First-principles data

Within HSE06, an O vacancy defect near the interface of an amorphous Al₂O₃ film with a β-Ga₂O₃(2̄01) substrate (3.1 Å into the β-Ga2O3 from interface 2, at a site bonded to 3 Ga) (remark: one site in one model; a metastable level; this method missed its lab check; includes rebonding) is found to have a vertical level above valence band of β-Ga2O3 (charge +1 to +2) of 1.50 eV, a relaxation energy after the vertical transition (charge +1 to +2) of 2.10 eV and a mass-weighted displacement ΔQ between the charge states (+2/+1) of 10.9 amu^½ Å.